- NaLaTi2O6 (C2/m), (011)-oriented surface: r2SCAN surface energy per unit area 1.16 J/m2